Calculated properties

HfO2 (Pca2_1), point defect Ti_Hf, M_tot = 1 μ_B at q = -1, M_tot = 2 μ_B at q = -2
functional: DD-r2SCAN
remark: such values missed their lab check
vertical photoluminescence energy for electron capture at charge -1: 0.40 eV
vertical electron photoionization energy of the defect in charge state -2: 2.37 eV
vertical luminescence energy for valence-band hole capture, initial defect charge -2: 4.50 eV
vertical photoionisation energy for hole release from charge state -1: 6.47 eV

β-Si3N4 (P6_3/m), point defect As_Si, total spin moment of 1 μB in the 0 charge state and 0 μB in the -1 charge state, with a metastable structure in the -1 charge state
functional: DFT-HSE06
remark: one charge is never the lowest (negative U); such energies were too low in their lab check
vertical photoluminescence energy for electron capture at charge 0: 1.06 eV
vertical electron photoionization energy of the defect in charge state -1: 3.79 eV
vertical luminescence energy for valence-band hole capture, initial defect charge -1: 1.98 eV
vertical photoionisation energy for hole release from charge state 0: 4.70 eV

diamond cubic Si, Ni_i-S_Si, total spin moment of 1 μB in the +1 charge state and 0 μB in the 0 charge state, with a metastable structure in the +1 charge state
functional: DFT-r2SCAN
remark: it has rearranged away from the named sites; such energies were too low in their lab check
vertical photoluminescence energy for electron capture at charge +1: 0.36 eV
vertical electron photoionization energy of the defect in charge state 0: 0.70 eV
vertical luminescence energy for valence-band hole capture, initial defect charge 0: 0.08 eV
vertical photoionisation energy for hole release from charge state +1: 0.41 eV

wurtzite GaN, Tc on Ga's site, net spin 1 μB at charge +1 and 0 μB at charge 0
functional: DD-r2SCAN
remark: such values missed their lab check
vertical photoluminescence energy for electron capture at charge +1: 0.56 eV
vertical electron photoionization energy of the defect in charge state 0: 1.58 eV
vertical luminescence energy for valence-band hole capture, initial defect charge 0: 2.11 eV
vertical photoionisation energy for hole release from charge state +1: 3.13 eV